First-principles data

Calculations on Cd$_{3}$Ga$_{3}$Te$_{2}$SeI$_{3}$ [#157] with rVV10 yield a volume of 33.4 Å³/atom.
With DFT-r2SCAN, we obtain for TiNb$_{3}$V$_{2}$Bi$_{2}$ [#107] a density of 9.550 g/cm³, a mean distance to the nearest neighbour of 2.792 Å, a lattice constant a of 4.960 Å, a lattice constant c of 11.96 Å, a mean distance from Ti to its 14 nearest neighbours of 3.084 Å and a mean distance from Nb to its 14 nearest neighbours of 3.087 Å.
With mBEEF, we obtain for GdCo$_{2}$Si$_{2}$ [#123] (on the lattice of GdIr2Si2) a density of states within about 0.4 eV of the Fermi level of 0.637 states/eV per atom, a spin polarisation near the Fermi level of 21.71 % and a largest spin moment on one atom of 6.952 μB.
Calculations on Co3Ni [Pm-3m] (at 4.5 GPa) with r2SCAN+SOC yield a magnetic moment of 1.54 μB/atom.
With SOGGA, we obtain for Ta$_{2}$Nb$_{2}$CN [#156] a volume of 13.4 Å³/atom.
Calculations on Cs$_{2}$AsCl$_{5}$ [#107] with DFT-r2SCAN yield a lowest optical phonon at the zone centre (negative if imaginary) of 36.97 cm⁻¹, a mean electronic relative permittivity of 2.779, a long-wavelength refractive index (mean over directions) of 1.667 and a birefringence (extraordinary less ordinary index) of -0.133.
With DFT-HSE06, we obtain for AgCuCdSiSe$_{4}$ [#82] (+3.6% uniaxial strain along [110]) (remark: without LO-TO splitting) a highest zone-center phonon of 406 cm-1.
Calculations on ScPd$_{2}$Sb [#139] with DFT-HSE06 yield a density of states within about 0.2 eV of the Fermi level of 0.132 states/eV per atom.
Calculations on HfIrCu [#63] (-0.75% biaxial strain in the (010) plane) with PET-MAD-S 1.6 (machine-learned potential) yield an energy relative to the unstrained cell of 1.701 meV/atom and a mean in-plane stress, positive in tension of -2.186 GPa.
Calculations on Cu2ZrBi2 [P-3m1] with DFT-r2SCAN yield a formation energy of -0.11 eV/atom.
With PET-OMat-S (machine-learned potential), we obtain for MnCr$_{7}$ [#139] a bulk modulus of 184 GPa.
Calculations on In$_{2}$PAs [#12] with DFT-PBEsol yield a transverse speed of sound in a polycrystal of 2.326 km/s and an elastic Debye temperature of 257.4 K.